crystal, symmetry, case, functional, remark, ionization potential [eV]
LiBi3O4At2, "Amm2, no. 38", "(110) face, 7.9 Å thin film", r2SCAN, -, 4.50
W3Mo2S10, -, "neutral S-site vacancy (site 4 of 5) in a sheet, 30-atom host supercell", r2SCAN, -, 5.82
InGaTe2, "P-3m1, no. 164", "nanosheet, 1-layer", LDA, doubtful, 5.60
SrCuInSe3, P21/m, "(010) surface, 8.1 Å film", HSE06, -, 5.73
Cs2K2CdP2, R-3m, "(11-20) surface, 11.5 Å film", HSE06, -, 2.80
RbCl2F, "P4/mmm, no. 123", "(110) face, 16.8 Å thin film", r2SCAN+rVV10, -, 6.36
MgHg3Te4, R3m, "(11-20) surface, 11.5 Å film", HSEsol, -, 5.52
Cd2ZnSeTe2, "Cm, no. 8", "(010) face, 4.4 Å thin film", PBEsol, -, 5.48